Calculated properties

formula; symmetry; system; functional; remark; result
ordered PbSe0.75Te0.25; R3m; -; DFT (r2SCAN); -; "density 6.210 g/cm³; mean distance to the nearest neighbour 2.894 Å; lattice constant a 4.248 Å; lattice constant c 61.25 Å; mean distance from the Pb site to its 4 nearest neighbours 3.063 Å"
Ni4CuAgIn6; P2/m; +2.4% uniaxial strain along [100], other dimensions held; DFT (r2SCAN); -; "density of states within about 0.4 eV of the Fermi level 0.443 states/eV per atom; energy relative to the unstrained cell 5.382 meV/atom; uniaxial stress, positive in tension 3.812 GPa"
Zr2TiWSi4; Pm; -; DFT (r2SCAN); -; energy of formation -0.62 eV/atom
Sn7Ge6Si; R3m; -; PET-MAD-S 1.6 (machine-learned potential); -; lowest optical phonon at the zone centre (negative if imaginary) 24.89 cm⁻¹
Cu7Pb; Fm-3m; -; DFT (r2SCAN); -; density of states within about 0.2 eV of the Fermi level 0.276 states/eV per atom
Ba2AuCuAs2; P-6m2; -; vdW-DF3-opt2; -; density of states within about 0.2 eV of the Fermi level 0.115 states/eV per atom
Mg3Y3CuSi2; P-62m; -; DFT (PBEsol); -; "density of states within about 0.2 eV of the Fermi level 0.304 states/eV per atom; shear modulus (Hill average) 53.56 GPa; Young's modulus (Hill average) 129.8 GPa; elastic constant C11 136.6 GPa; elastic constant C12 29.61 GPa; elastic constant C13 57.11 GPa"
C7H7Cl2CuN7; P-1; -; DD-r²SCANH; -; largest spin moment on one atom 0.756 μB
In3B3N4P2; P3m1; lattice fixed to that of Ga3B3N4P2; r²SCAN+rVV10; -; density of states within about 0.4 eV of the Fermi level 0.125 states/eV per atom
V2Al; I4/mmm; -; hybrid DFT (HSE06); without LO-TO splitting; top optical phonon 355 cm-1
Sc2Te2ClBr; Cm; -; r²SCAN+rVV10+SOC; -; volume 33.5 Å³/atom
CrRhPtPd; P4mm; ε_biax = +3% in the (100) plane; MACE-MPA-0 (machine-learned potential); -; "energy relative to the unstrained cell 32.67 meV/atom; mean in-plane stress, positive in tension 11.47 GPa"
AtIBr2; Cmc21; at a pressure of 2 GPa; rVV10; -; volume 35.1 Å³/atom
GeH3Cl; Cmc21; at a pressure of 4 GPa; HSE06+D3; -; "lattice constant a 6.492 Å; lattice constant b 5.128 Å; lattice constant c 7.753 Å; density 2.860 g/cm³; mean distance to the nearest neighbour 1.646 Å; shortest distance from Ge to its first shell of neighbours 1.504 Å"
Zr2PtS6; P-31m; +2% biaxial strain in the (0001) plane; M06-2X; -; "calculated smallest direct gap 4.423 eV; median energy of the optical transitions 7.695 eV"
CaCuZn2Se4; I-42m; uniaxially strained by +2.4% along [110]; DFT (r2SCAN); -; volume 25.0 Å³/atom